monoclinic Bi3SbO2S4 (Cm); MACE-MPA-0 (machine-learned potential) (remark: doubtful: it relaxed to a cell whose proportions differ from the given one's by over 8%); volume: 23.6 Å^3/atom